Crystal & Symmetry & Functional & Result \\
\hline
trigonal BeCaAsI & P-3m1 & r2SCAN, averaged at 300 K & average hole effective mass 0.69 mₑ \\
tetragonal RbPbBr$_3$ (rubidium lead bromide) & P4/mbm & r2SCAN+rVV10, averaged at 300 K & average hole effective mass 0.28 mₑ \\
SnS2 & C2/m & a calculation of effective masses (r2SCAN on HSE06+D3's structure, without spin-orbit coupling) & average hole effective mass 1.33 mₑ; DOS effective mass of electrons m$_{de}$ 0.80 mₑ; m*$_e$ along the lightest axis 0.27 mₑ; largest principal value of the conduction-band effective mass tensor 1.01 mₑ; energy separation to the next conduction band at the CBM 1.17 eV; m*$_{DOS}$,h 3.20 mₑ \\
zircon ThGeO$_4$ & - & a calculation of effective masses (r2SCAN on HSE06's structure, without spin-orbit coupling) & average hole effective mass 1.09 mₑ; DOS effective mass of electrons m$_{de}$ 0.58 mₑ; m*$_e$ along the lightest axis 0.38 mₑ; largest principal value of the conduction-band effective mass tensor 0.71 mₑ; energy separation to the next conduction band at the CBM 1.28 eV; m*$_{DOS}$,h 6.87 mₑ \\
cubic CsInBr$_3$ (cesium indium bromide) & Fm-3m & r2SCAN+rVV10, averaged at 300 K & average hole effective mass 0.51 mₑ \\
willemite-II Si3N4 & I-43d & r2SCAN, averaged at 300 K & average hole effective mass 1.46 mₑ \\
monoclinic Ca$_3$MgSi$_2$ (calcium magnesium silicide) & P2$_1$/m & r2SCAN, averaged at 300 K & average hole effective mass 0.45 mₑ \\
CaSbS2I & C2/m & r2SCAN, averaged at 300 K & average hole effective mass 1.10 mₑ \\
tetragonal InAl$_3$Sb$_4$ (indium aluminum antimonide) & I-42m & r2SCAN+rVV10, averaged at 300 K & average hole effective mass 0.38 mₑ \\
rhombohedral Ag$_2$ZrBr$_6$ (silver zirconium bromide) & R-3 & r2SCAN+D4, averaged at 300 K & average hole effective mass 3.00 mₑ \\
Rb2AgPdCl5 & I4mm & a calculation of effective masses (r2SCAN on HSE06's structure, without spin-orbit coupling) & average hole effective mass 1.23 mₑ; DOS effective mass of electrons m$_{de}$ 2.39 mₑ; m*$_e$ along the lightest axis 0.98 mₑ; largest principal value of the conduction-band effective mass tensor 5.44 mₑ; energy separation to the next conduction band at the CBM 3.59 eV; m*$_{DOS}$,h 1.52 mₑ \\
Hg2AsCl & Pmma & r2SCAN+D4, averaged at 300 K & average hole effective mass 0.40 mₑ \\